Computed values

TcSn₁₆Ge₈Si₇ [P4̄, no. 81] was studied in r2SCAN, where its largest atomic magnetic moment equals 2.20 μ_B and its spontaneous magnetization equals 0.04 T.

Within r2SCAN+rVV10, Pr₆OsBr₁₀ [P1̄, no. 2] (remark: 4f moments left out; the magnetic order is undecided) is found to have a largest atomic magnetic moment of 0.11 μ_B and a spontaneous magnetization of 0.04 T.

Sr₉Ru₁₆O₄₈(O₂)₂ [P1̄, no. 2] was studied in r2SCAN, where its largest atomic magnetic moment equals 1.41 μ_B, its spontaneous magnetization equals 0.00 T and its energy by which FM order is favored over the best competing order equals -203 meV per magnetic atom.

Sc₄Co₂GaGe [P4/mmm, no. 123] was studied in r2SCAN, where its largest atomic magnetic moment equals 1.75 μ_B, its spontaneous magnetization equals 0.19 T, its absolute DOS spin polarization at EF equals 28 % and its energy by which FM order is favored over the best competing order equals 47 meV per magnetic atom.

Pb₂Mn₃O₈ [C2/m, no. 12] was studied in r2SCAN+U+rVV10, where its largest atomic magnetic moment equals 2.63 μ_B, its spontaneous magnetization equals 0.62 T and its energy by which FM order is favored over the best competing order equals 1 meV per magnetic atom.

Within r2SCAN+D4, TiV₂Te₃ [P6₃22, no. 182] is found to have a largest atomic magnetic moment of 2.52 μ_B, a spontaneous magnetization of 0.00 T, an absolute DOS spin polarization at EF of 0.00 % and an energy by which FM order is favored over the best competing order of -119 meV per magnetic atom.

Within r2SCAN+U, BaV(PO₄)₂ [C2/m, no. 12] is found to have a largest atomic magnetic moment of 0.80 μ_B, a spontaneous magnetization of 0.00 T and an energy by which FM order is favored over the best competing order of -3 meV per magnetic atom.

Ba₃(O₂)₇ [C2/m, no. 12] was studied in r2SCAN+rVV10, where its largest atomic magnetic moment equals 0.56 μ_B, its spontaneous magnetization equals 0.00 T and its energy by which FM order is favored over the best competing order equals -16 meV per magnetic atom.